DFT results

Crystal & Space group & Case & Theory & Result \\
\hline
4H-Cu & P6$_{3}$/mmc, hexagonal & - & DFT-PBE & unit-cell parameter a 2.571 Å; c lattice constant 8.383 Å \\
Mg$_{7}$ZnO$_{8}$ (magnesium zinc oxide) & Cmmm, orthorhombic & point defect N$_{\mathrm{O}}$ (site 2 of 4), site fraction 1/16 & DFT (LDA) & unit-cell parameter a 5.924 Å; cell parameter along the b axis 11.84 Å; c lattice constant 4.151 Å; average distance from the dopant site to its 6 nearest neighbors 2.075 Å; ΔV/V (per-atom volumes) 0.367 % \\
Co$_{3}$Ni$_{2}$Si$_{10}$ (cobalt nickel silicide) & P$\bar{1}$, triclinic & - & DFT (LDA) & unit-cell parameter a 3.740 Å; cell parameter along the b axis 6.488 Å; c lattice constant 8.346 Å \\
In$_{5}$GaAs$_{6}$ (indium gallium arsenide) & Pm, monoclinic & point defect Zn$_{\mathrm{In}}$ (site 5 of 5), site fraction 1/10 & DFT-PBE & unit-cell parameter a 7.408 Å; cell parameter along the b axis 4.280 Å; c lattice constant 10.55 Å; average distance from the dopant site to its 4 nearest neighbors 2.497 Å; ΔV/V (per-atom volumes) -2.137 % \\